rev-vdW-DF2 predicts that MoCp(CO)2(NO) adsorbed on Mo(321) precovered with 10.8 H per nm² (lateral cell area: 1.67 nm²) (remark: an adsorbed state may be short-lived) has a minimum Mo-Mo bond length between adsorbate and surface of 2.93 angstrom, a nearest surface Mo distance from adsorbate C of 2.12 angstrom, a nearest surface Mo distance from adsorbate O of 2.12 angstrom, a nearest surface Mo distance from adsorbate N of 2.04 angstrom, a longest Mo-C bond length in the adsorbate of 2.35 angstrom and a d_max(C-C) within the adsorbate of 1.43 angstrom.
hybrid DFT (HSE06) gives interstitial Au in trigonal Te (P3121) (with the pure elements as reservoirs) (remark: an unsure finite-size correction; a lower state may be missing; not checked against measurements) a defect formation energy with E_F halfway between the VBM and CBM of 1.00 eV, an energetically most favorable charge state, Fermi level halfway between VBM and CBM of 1 e and a formation energy at the VBM for charge state +1 of 0.70 eV.
B3LYP-D4/C-PCM predicts that the second intermediate in the aqueous cleavage of the Si-Si bond of SiF3-SiH3 (a cluster model of silicon) by F⁻ with NH4⁺ (3 further explicit waters, etchant at 1 mol/L, its parts already together, associative path; at this point: adduct) has an internuclear distance of the scissile Si–Si bond to the leaving group of 2.379 angstrom, a Si–O bond distance (new bond) of 2.037 angstrom and an entering group–reaction centre–leaving group bond angle of 86 °.
rev-vdW-DF2 predicts that the band of the O-H stretch of weakly hydrogen-bonded OH bonded to Si (the higher in wavenumber of 2 such; 3 modes per cell) at the reacting site before the step O-H* + HfCp2Cl2 → O-Hf(C5H5)2Cl* + HCl on Q³ α-cristobalite SiO2(101) surface (4.9 SiOH nm⁻²) (A_cell = 1.6 nm²) (remark: not checked against measurements) has an out-of-plane IR intensity per cell of 6.8 km/mol.
HSE06 (partly with r²SCAN force constants) + T-matrix and Boltzmann transport predicts that Na_C in 4H-SiC (4H polytype, off-site Na_C(h) resembling Na_i next to V_C, charge state +2, 1 unpaired electron, phonon–free-carrier scattering excluded, averaged over directions) (remark: the same calculation in r2SCAN missed its lab check on dopants that give free carriers; the defect's scattering is probably a little low; leaves out scattering by the defect's spin or reorientation; may not be converged in the phonon mesh; from a small supercell, whose images affect the defect strongly; rough, as a distortion around the defect is nearly unstable) has a critical defect concentration for a 10% drop in κ_L at 300 K of 2.2e+18 per cm³ and a critical defect concentration for a 50% drop in κ_L at 300 K of 3.1e+19 per cm³.
HSE06 ΔSCF on r²SCAN+rVV10 geometries gives an N atom (bonded to 2 C and Hf; one of 3 alike) of intact adsorbed Hf(NEtMe)4 on HfO2(-111) (monoclinic, fluorinated, F coverage 18.3 nm⁻²) (θ = 0.76 nm⁻²) (remark: its lab check passed, but had no case like this; the surface is metastable, as it has a lower form; a bond of the surface opens) an E_B(N 1s) (adsorbate-free surface E_vac = 0, calibrated to one experimental line) of 403.79 eV.
HSE06 on r²SCAN geometries gives an O atom (bonded to 3 In; 3.42 Å from the defect) at interstitial H (charge -1; as a hydroxyl; nearest metals In at 2.6 Å, In at 2.6 Å, In at 2.7 Å, Zn at 2.9 Å and In at 2.9 Å) in a-InZnO (In:Zn = 5:1) (remark: such values missed their lab check; a learned potential made the glass; it may ionize in a larger cell; metals trap two of the electrons, and in HSE06 such forms are almost never as stable as charge +1; includes a lasting rearrangement of the glass) a NQCC C_Q for ¹⁷O of 3.97 MHz.
hybrid DFT (HSE06) predicts that a Te_As-V_Al pair in Al1 As1 (charge-state-specific ground-state geometry) (remark: not checked against measurements) has a P_min (q = -1, E_F at VBM), lowest principal value of the elastic dipole tensor P_ij (P > 0 for expansion) of -3.6 eV, an intermediate principal double-force moment of the defect (elastic dipole, positive = expansive), charge -1, Fermi level at the top of the valence band of 0.4 eV and a highest principal component of the elastic dipole tensor, P_max (charge state -1, Fermi level at the valence band maximum, positive for expansion of the host) of 1.9 eV.
r²SCAN+rVV10 predicts that Nb_4 adsorbed on pristine β-Mo2N(001) (best structure from the search, no reaction with the substrate) (remark: this method missed its lab check; the slab's magnetism may be an artefact) has a binding energy per atom relative to isolated adatoms (positive = bound) of 0.83 eV, a formation energy per atom with respect to bulk metal of 0.84 eV and an average energy per atom needed to remove all atoms of the cluster from the surface to vacuum as free atoms of 5.92 eV.
ωB97X-D3(BJ) gives the gas-phase reaction MoH2Cp2 + Si(OH)(CH3)(OSiH3)2 → MoH(OSi(CH3)(OSiH3)2)Cp2 + H2 (second reactant: a molecular model of a silanol beside a methyl; surface modeled: a low-k organosilicate) an entropy of reaction at 298 K and 1 bar of -93.6 J/(mol K) and a zero-point energy correction to the reaction enthalpy of -13.5 kJ mol⁻¹.
DFT-LDA gives Pca2₁ Hf0.5Zr0.5O2 with 3.12% Sr on cation sites, compensated by vacancies on 1.56% of O sites (-1% biaxial strain relative to the polar phase's (001) plane, lowest-energy orientation for this phase, one Zr16Hf15SrO63 SQS cell) (remark: not checked against measurements) an energy referenced to the polar Pca21 film of 0.0 meV per formula unit.
HSE06 (partly with r²SCAN force constants) + T-matrix gives Ta_Ge in Ge (q = +1, off-site relaxation to a geometry resembling Ta_i + neighboring vacancy) (remark: not checked against measurements; from a small supercell, whose images affect the defect strongly) a ν_res, lowest resonant scattering frequency of phonons, sharp or broad, from phase shifts of 1.8 THz.
rev-vdW-DF2 predicts that HCN on Rh(100) has a zero-point energy change on adsorption (ΔZPE) of 0.04 eV, a q_ads (Bader) of -0.56 e, a work function change upon adsorption at one adsorbate per 1.16 nm² of -0.13 eV and a highest harmonic vibrational frequency of the adsorbate of 2943 cm^-1.
DFT (r2SCAN) gives the recoil ejection of AlF from the surface of α-Al2O3(0001), initially bare, with O replaced by 2 F at 7.3 per nm² (kick along the outward surface normal applied to AlF as a unit, 1 Al-O and 2 Al-F surface bonds, Al 0.88 Å beneath the topmost atom, 1.37 nm² supercell, T = 0 K) an average QTAIM charge of the O atoms directly bonded to it before the impulse of -1.63 e.
r²SCAN+rVV10//rev-vdW-DF2 gives the reaction Ru(dmbd)(CO)3* → Ru(CO)3* + dmbd* on Ru(10-15) precovered with 1.2 dmbd per nm² (1.69 nm² cell, dmbd: 2,3-dimethylbutadiene) (remark: the same calculation in rev-vdW-DF2 missed its lab check on clean surfaces' barriers) a transition-state energy relative to the gas-phase reactant of -4.43 eV.
HSE06//r²SCAN+rVV10 gives the removal of one surface atom as WO2Cl2(g) on (001) surface of monoclinic WO3, bare at first, then loaded with 2.8 HCl per nm² (A = 1.08 nm² per surface cell) (remark: not checked against measurements; an upper bound) a removal energy at the easiest site found, with any ligands taken from the surface of 2.53 eV.
optB88-vdW//rev-vdW-DF2 predicts that conversion of surface-bound cyclo[CCHCHCHCHCH] to cyclo[CCCHCHCHCH] by O adatoms, with OH* as co-product, on Ir(100) (remark: not checked against measurements) has a reaction energy at infinite separation of the adsorbed species of -0.35 eV.
DFT (r2SCAN) gives an O atom (bonded to 1 In, 1 Ga and 1 Zn; 3.37 Å from the defect) at two interstitial H from a split H2 (charge 0; as one H on metal and a hydroxyl; the metals nearest to either H are Zn at 1.7 Å, Zn at 1.7 Å, Zn at 2.3 Å, Ga at 2.4 Å and Ga at 2.6 Å) in amorphous InGaZnO4 with a low mass density of 5.53 g cm⁻³ (remark: not checked against measurements; a learned potential made the glass; with the core hole its sign may differ) an O 1s XPS binding energy shift (initial-state approximation) referenced to the mean of all O sites in the defect-free film of -0.19 eV and an initial-state chemical shift of the O 1s XPS binding energy from the same atom's defect-free value of 0.07 eV.
HISS gives an O vacancy near the interface of ZrO2/SiO2 on Si(001) (0.8 Å on the a-SiO2 side of interface 3, the second one between SiO2 and ZrO2, at a site bonded to 1 Si + 2 Zr) (remark: one site in one model; a metastable level in HSE06; not converged with the cell's size; the same calculation in HSE06 missed its lab check) a +2/+1 trap level above the silicon valence band edge of 0.51 eV.
r²SCAN+rVV10 gives a bilayer of BiTeCl (Te-Bi-Cl from the bottom) in AbC AbC stacking (sites lettered from the bottom, anions in capitals) an interlayer gap Δz between the interfacial atomic planes of 3.040 angstrom, an interlayer shear mode (SM) frequency for rigid layers of 13.4 cm^-1 and a layer-breathing mode (LBM) frequency for rigid layers of 22.2 cm^-1.
ωB97X-D3(BJ) predicts that the gas-phase reaction between VOCl3 and Si2H6 yielding the addition product V(SiH3O)(SiH3)Cl3 has a Δ‡S at 298 K and 1 bar (singlet PES, referenced to separated reactants) of -178.1 J/(mol K) and a zero-point energy correction to the activation enthalpy from separated reactants (singlet pathway) of 8.6 kJ mol⁻¹.
PBEsol on HSE06 geometries predicts that N on O's site next to Si on Hf's site in HfZrO4 (Pc) (polar orthorhombic phase, Hf and Zr in alternate (001) planes, charge 0, spin 1/2, on the O site with 2 Hf and 1 Zr at a mean 2.11 Å, about C1 symmetry, nucleus: O with 2 Zr at 2.01 to 2.15 Å and 1 Hf at 2.17 Å, 2.91 Å from the atom with the most spin) (remark: this charge is never the stable one; the sign means little, as η is near 1) has an e²qQ/h for ¹⁷O of 1.46 MHz.
r²SCAN-D4/SMD//B3LYP-D4 predicts that the aqueous oxidation of the Si-Ge bond of Si(GeH3)(SiH3)(OH)-GeH3 (a cluster model of SiGe) by HO2⁻ (3 further explicit waters, etchant at 1 mol/L, multistep oxidation) (remark: this method missed its lab check; the change with temperature is unreliable; ωB97M-V's barriers for Ge and SiGe are far above those from measured etch rates) has a decadic logarithm of the Eyring–Polanyi rate per bond in s⁻¹ at 80 °C with etchant at 1 mol dm⁻³ of 7.1.
DFT (r2SCAN) predicts that an In atom (bonded to 5 O; 2.90 Å from the defect) at an O vacancy with one H 2.9 Å away (charge -1; as H on metal; the missing O was bonded to 1 In and 3 Zn; the metals nearest to the vacant site are Zn at 1.5 Å, Zn at 1.6 Å, Zn at 1.9 Å, In at 2.7 Å and In at 2.9 Å) in a-InZnO (In:Zn = 1:2) (remark: not checked against measurements; a learned potential made the glass; metals trap two of the electrons, and in HSE06 such forms are almost never as stable as charge +1; without the cell's charged background, about 0.2 eV higher per unit of positive charge; with the core hole its sign may differ) has an In 1s XPS binding energy shift (initial-state approximation) referenced to the mean of all In sites in the defect-free film of 0.26 eV and an initial-state chemical shift of the In 1s XPS binding energy from the same atom's defect-free value of -0.01 eV.
HSE06-D3(BJ)//r²SCAN+rVV10 with a ωB97M-V cluster correction predicts that the etch step (*Si)(*SiH)2SiBr + Br(g) → (*SiH)2SiBr2 + *Si• (Br• breaking the Si-Si back bond) on Si(110) with one H on each top Si atom (A = 1.25 nm² per surface cell) (remark: not checked against measurements; without the halogen atom's spin-orbit coupling) has an adsorption energy before reaction (negative if bound) of -0.33 eV and a reaction energy from the separated reactants to the product of -0.95 eV.
PBEsol on HSE06 geometries predicts that a Mn_Ga-Sc_Ga pair in Ga1 N1 (charge +2, spin 1, about Cs symmetry, nucleus: Ga with 4 N at 1.92 to 2.04 Å, 3.2 Å from the atom with the most spin, mean of 2 alike) (remark: the isotropic part lacks core polarization) has a Fermi contact term for ⁶⁹Ga of 23.1 MHz and a Ga-69 dipolar hyperfine constant A_dip (A∥ = A_iso + 2A_dip) of 2.38 MHz.
r²SCAN+rVV10//rev-vdW-DF2 gives an adlayer of CO on Al/Cu-terminated η2-CuAl(001) (axes b < c < a) (1.23 nm² cell) (remark: not checked against measurements; the surface itself rearranges; a forced packing, past saturation) an average binding energy per adsorbate at 13.0 per nm², with negative meaning bound of -0.57 eV.
r²SCAN+rVV10 gives a bilayer of WSSe (S-W-Se from the bottom) on WSSe (Se-W-S from the bottom) sliding from AbA BcB to AbA CaC stacking (biaxial strain ε = -4%, site order: bottom to top, uppercase = anion) (remark: not checked against measurements) a unit-cell parameter frozen at the single-layer value for the imposed strain of 3.107 angstrom, a magnitude of the vacuum-level difference across a freestanding WSSe layer on this lattice of 0.756 V, a change in the potential step ΔV = V(vacuum above) − V(vacuum below) of 104.6 mV, a half the magnitude of the change in 2D out-of-plane polarization on switching of 0.463 pC/m, an interlayer cohesive energy of 22.80 meV/Å^2 and a barrier to relative in-plane translation of the layers of 12.90 meV per unit cell.
DD-PBE0 on HSE06 geometries gives a Mg_Al-Si_Al pair in Al1 N1 (charge +1, spin 1/2, about C1 symmetry, nucleus: N with 4 Al at 1.89 to 1.90 Å, 2.91 Å from the atom with the most spin) a ¹⁴N Fermi contact hyperfine constant of 2.40 MHz, a ¹⁴N dipolar HFCC A_dip (A∥ = A_iso + 2A_dip) of 3.27 MHz, a quadrupolar coupling constant C_Q for nitrogen-14 of 0.40 MHz and a local spin population from Voronoi analysis of 0.058 electrons.
DFT (r2SCAN) gives a Ga atom (bonded to 5 O; 3.88 Å from the defect) at an O vacancy holding one H (charge -1; as H on metal; the missing O was bonded to 1 In and 2 Ga; nearest metals In at 1.5 Å, Ga at 2.1 Å, Ga at 2.1 Å, In at 3.2 Å and Ga at 3.4 Å) in a-InGaO (In:Ga = 2:1) (remark: not checked against measurements; a learned potential made the glass; the structure isn't a minimum in HSE06; it may ionize in a larger cell; metals trap two of the electrons, and in HSE06 such forms are almost never as stable as charge +1; without the cell's charged background, about 0.2 eV higher per unit of positive charge; with the core hole its sign may differ) a Ga 1s XPS binding energy shift (initial-state approximation) referenced to the mean of all Ga sites in the defect-free film of -0.02 eV and an initial-state chemical shift of the Ga 1s XPS binding energy from the same atom's defect-free value of -0.10 eV.
PBEsol on r²SCAN geometries gives Re interstitial migration in tetragonal C1 N1 Ti2 (I41/amd, No. 141) (ordered alloy) (remark: not checked against measurements) a diffusion barrier along [100] of 1.24 eV, a migration barrier in all three dimensions of 1.45 eV and a dissolution energy of Re at the rate-limiting saddle point (reference: bulk rhenium) of 11.26 eV.
r²SCAN-D4//ωB97X-D3(BJ) predicts that the gas-phase ion-pair formation e⁻ + GeMe3(NiPr2) → GeMe3⁻ + NiPr2⁺ (rearranged) + e⁻ (remark: not checked against measurements) has a 0 K thermochemical threshold energy of 6.40 eV.